Formula, Symmetry, Case, Functional, Remark, Result, lab value
Sn2SSe, R-3m, -, PBEsol, -, bulk modulus K 58 GPa, -
rhombohedral Ti2O3, "R-3m, no. 166", at 1.5 GPa, PBE, doubtful, mean electronic dielectric constant ε_∞ 4.424, "Ti2O3 (R-3c) at ambient pressure: electronic permittivity = 31.2 (in the basal plane, IR reflectance oscillator fit)"
cubic PdSe2, -, +3% equibiaxial strain in (001), rVV10, -, average DOS within approximately ±0.4 eV of the Fermi level 0.564 states/eV per atom; E_strained − E_unstrained 7.796 meV atom⁻¹; average in-plane stress (tensile positive) 2.258 GPa, -
monoclinic Mn7SbO12, "Cm, no. 8", -, r2SCAN, -, maximum local spin moment 3.920 μB, -